DFT results

Formula, System, Method, Remark, Result
Ru(0001) with 1 ML of H in fcc hollow sites, "reaction Hf(MeCp)2Me(OMe) → Hf(MeCp)2(OMe)* + Me* (Hf(MeCp)2Me(OMe) = methoxo(methyl)bis(methylcyclopentadienyl)hafnium), 1.01 nm² surface unit cell", rev-vdW-DF2//r2SCAN+rVV10, "r2SCAN+rVV10 missed its lab check on barriers; from a constrained structure, not a true saddle", energy of the transition state with respect to the separated reactants 0.17 eV
"methylated amorphous SiO2 (a model of SiOCH), with 2.8 Si-CH3 and 1.4 OH per nm²", "reaction O-[C3H9Si]* + Co(iPr-amd)2 → O-Co(iPr-amd)* + [C3H9Si]iPr-amd (Co(iPr-amd)2 = bis(N,N'-diisopropylacetamidinato)cobalt) at a full inhibitor layer of (dimethylamino)trimethylsilane (bound by SiMe3(NMe2) + H* → SiC3H9* + C2H7N; 0.7 per nm²), 1.45 nm² cell", r2SCAN+rVV10, not checked against measurements; one patch of a glass that a learned potential made; the slab may have a lower form, energy of the transition state with respect to the separated reactants 1.43 eV; transition-state energy relative to the adsorbed state 2.26 eV; reaction energy from the separated reactants to the adsorbed products 0.46 eV; reaction energy from the separated reactants to the separated products 1.27 eV
clean (100)-oriented TiN surface, "reaction RuO4 → RuO4* (between the inhibitors) at a full inhibitor layer of 1-hexyne (bound by BuCCH → C6H9* + ½ H2; 5.6 per nm²), 1.78 nm² surface unit cell", rev-vdW-DF2//r2SCAN+rVV10, "not checked against measurements; the inhibitors move aside, over an unknown barrier; the top may be a constrained point on the way into the layer", energy of the transition state with respect to the separated reactants -0.34 eV
bare W(110) surface, "reaction LaCp3 → C15H14La* + H* (by C-H scission; LaCp3 = tris(cyclopentadienyl)lanthanum) at a full inhibitor layer of butanethiol (bound by BuSH → C4H9S* + ½ H2; 6.1 per nm²), less one molecule per cell,, 1.48 nm² surface unit cell", rev-vdW-DF2//r2SCAN+rVV10, "not checked against measurements; the inhibitors move aside, over an unknown barrier; the reference layer relaxed to a lower form; the top may be a constrained point on the way into the layer", "energy of the transition state with respect to the separated reactants 3.61 eV; ETS(inhibited) − ETS(uninhibited), each at its best site 6.56 eV"